First-principles data

## Zn5TeSe4 (space group R3m)
DFT-r2SCAN results
high-frequency dielectric constant ε_∞: 6.77
ionic part of the relative permittivity: 3.09
refractive index (RI): 2.60
optical birefringence: 0.008
below-bandgap Fresnel reflectance: 0.198
electronic polarizability volume: 37.5 Å³ per formula unit

## ZrGeSe3S (space group No. 36)
HSE06 with spin–orbit coupling results
intrinsic Seebeck coefficient at 600 K: 110 μV/K
intrinsic Seebeck coefficient at 900 K: 64 μV/K